Formula  Symmetry  System  Functional  Remark  Result
TiCl4 adsorbed on bare α-Al2O3(1-102)  -  coverage 0.82 per nm², intact  ωB97M-V//r²SCAN+rVV10  not checked against measurements  E_ads (negative for stable adsorption) -3.10 eV
breaking of the Ge-Si bond in a cluster model of SiGe, GeH(GeH3)2-SiH3, on reaction with HF2⁻ in the aqueous phase  -  explicit solvation by 3 further H2O, 1 mol dm⁻³ etchant, direct mechanism involving no adduct, as an alternative to the lowest route found  ωB97M-V/C-PCM//B3LYP-D4  this method missed its lab check; ωB97M-V's barriers for Ge and SiGe are far above those from measured etch rates  activation free energy at 25 °C (largest rise from the reactants or any earlier minimum) 196.1 kJ mol⁻¹
amorphous InGaZnO_x (In/Ga/Zn molar ratio 1/3/6)  -  O atom (neighbours Ga at 1.80 Å (which has 4 O), Zn at 1.91 Å (4 O), Zn at 2.00 Å (4 O); 2.57 Å from the defect) at interstitial H (charge 0; as H on metal; nearest metals Zn at 1.7 Å, Zn at 1.7 Å, Ga at 2.5 Å, Zn at 2.9 Å and In at 3.4 Å)  HSE06 on r²SCAN geometries  a learned potential made the glass; the structure isn't a minimum in HSE06; this form is never the stable one in HSE06  contact hyperfine parameter for O-17 -9.0 MHz; principal ¹⁷O HFCC (smallest in magnitude) 6.3 MHz; ¹⁷O HFC tensor principal value of intermediate magnitude 6.4 MHz; ¹⁷O hyperfine principal value (largest in magnitude) -39.8 MHz
monoclinic HfZrO4 (hafnium zirconate)  #7  Al–vacancy defect pair (Al_Hf–v_O), polar orthorhombic phase, Hf and Zr in alternate (001) planes, charge +2, spin 1/2, on the O site with 2 Hf and 2 Zr at a mean 2.19 Å, about C1 symmetry, nucleus: Zr with 6 O at 2.01 to 2.23 Å, 3.22 Å from the atom with the most spin  DD-PBE0 on HSE06 geometries  the isotropic part lacks core polarization  b(⁹¹Zr) (axial hf coupling, A∥ = a + 2b) 0.20 MHz